First-principles data

the (1 1 1) Nb3In surface in Pm-3n was studied in r2SCAN, where its surface energy equals 2.00 J/m2.
the (12-30) In13P11S3 surface in P3 was studied in r2SCAN (remark: may be polar), where its surface energy equals 0.64 J/m2.